Computed values

- amorphous phase of InGaZnO4 (270 K/ps quench), Zn atom (bonded to 5 O; 3.88 Å from the defect) at an O vacancy (charge 0; the missing O was bonded to 1 In, 1 Ga and 2 Zn; nearest metals Ga at 1.5 Å, Zn at 1.8 Å, In at 2.3 Å, Zn at 2.6 Å and Ga at 3.4 Å): r²SCAN (remark: such values missed their lab check; a learned potential made the glass; the structure isn't a minimum in HSE06; includes a lasting rearrangement of the glass) nuclear quadrupole coupling constant C_Q of ⁶⁷Zn 17.7 MHz, quadrupolar asymmetry parameter ηQ 0.72